Calculated properties

According to r²SCAN+rVV10, RbCuHfTe3 (space group P21/m) has a compression modulus of 25 GPa. At the r²SCAN level, SrRh2 intermetallic (space group Fd-3m) shows a largest atom-resolved magnetic moment of 0.29 μB, a saturation magnetization of 0.11 T, an absolute DOS spin polarization at E_F of 35 % and a lowest energy among non-FM spin configurations, referenced to FM of 9 meV per magnetic atom. According to r²SCAN, KLuCr2O8 (potassium lutetium chromium oxide) (space group I-4) has a volumetric mass density of 4.93 g/cc and a cohesion energy of 5.22 eV atom⁻¹. According to r²SCAN disordered spins, MnRhIr intermetallic (space group P4/mmm) (transition: Néel) has a mean-field estimate of T_N from the spin-disordered state of 1716 K. According to r²SCAN+U+rVV10, LiVMoCl6 (lithium vanadium molybdenum chloride) (space group P312) has a ΔE_f of -1.5 eV atom⁻¹. At the r²SCAN level, orthorhombic MoRuP shows an energy released on O2 uptake of 5.96 eV per molecule and an O2 mass uptake (step 1) of 4.7 %. According to r²SCAN, LuBi(BO3)2 (space group P-1) has a ΔE_f of -2.6 eV atom⁻¹. According to r²SCAN, Rh3Sn2Ge2 (rhodium tin germanide) (space group I213) has a ΔE_f of -0.1 eV atom⁻¹.